r²SCAN gives orthorhombic YNiCu2 in Cmcm a spectral width of the indefinite-permittivity range of 0.00 eV and an average interband ε₂ between 800 and 2500 nm of 42.

r2SCAN+rVV10 shifted to the HSE06 gap gives triclinic C24H38Si2 in P-1 an absorption threshold for vertical transitions at α = 1 μm⁻¹ of 3.65 eV, a computed onset energy in excess of the band gap Eg of 0.00 eV, an absorption threshold for vertical transitions at α = 10 μm⁻¹ of 3.65 eV, a linear absorption coefficient (direct transitions, 589 nm) of 0.00 per μm and a maximum theoretical PV efficiency for a 0.5-micrometer-thick absorber (direct absorption only) of 0.6 %.

r2SCAN+rVV10 predicts that monoclinic Fr2U3S8 in C2/m has a ΔE_hull of 31 meV per atom, a ρ of 5.21 g cm⁻³ and a SOC-corrected formation energy of -1.630 eV atom⁻¹.

r²SCAN gives orthorhombic SrAg5Ge2 in Immm a size of the Ge NMR quadrupolar coupling CQ of 22.3 MHz and a frequency of the uppermost Ge NQR line of 3.66 MHz.

r²SCAN gives Mg5Zn24 in I-43m an occupation n_3d per Zn atom of 10 and a DOS-weighted average of E − EF over occupied Zn 3d states of -7.79 eV.

r2SCAN+rVV10 shifted to the HSE06 gap gives CsKTe5 in Cm a computed onset energy in excess of the band gap Eg of 0.37 eV, an absorption threshold for vertical transitions at α = 10 μm⁻¹ of 1.33 eV and a maximum theoretical PV efficiency for a 0.5-micrometer-thick absorber (direct absorption only) of 20.5 %.

r2SCAN+rVV10 gives monoclinic KBBr3 in P21/c an average electron effective mass of 0.92 m0.

r²SCAN gives monoclinic Li5Hf2F13 in C2/m an effective mass of electrons at an angle of 15° to the normal of the ab plane of 2.8 m0, a me* along b of 4.6 m0 and a conduction-band effective mass at 15° from the a axis of 22 m0.

r²SCAN predicts that hexagonal Pr2CBr in P63/mmc has an occupation n_5d per Pr atom of 2.0, a DOS-weighted average of E − EF over occupied Pr 5d states of -2.34 eV, an occupation n_2p per C atom of 3.2, a DOS-weighted average of E − EF over occupied C 2p states of -1.82 eV, an occupation n_4p per Br atom of 5.3 and a DOS-weighted average of E − EF over occupied Br 4p states of -5.88 eV.

r²SCAN gives MgAu2Al in Fm-3m a density of states at the Fermi level with spin-orbit coupling of 0.25 per eV per atom.

r2SCAN+rVV10 shifted to the HSE06 gap gives monoclinic Cu3(SeO3)2Br2 in C2/m a n∞ of 2.12, an optical dielectric constant of 4.48, a n at 589 nm of 2.26, an optical birefringence (λ → ∞) of 0.406, a Δn(589 nm) of 0.557 and an Abbe coefficient of 7.7.

r2SCAN+rVV10 predicts that Cs6OBr4 in R-3c has an n-type DOS effective mass of 0.39 m0, an effective density of states at the conduction band edge at room temperature of 6.1e+18 cm^-3, an energy separation to the next conduction band of 0.89 eV, a m*_DOS,h of 24 m0, a valence-band effective DOS at room temperature of 2.9e+21 cm^-3 and an energy offset between the first and second valence bands of 0.00 eV.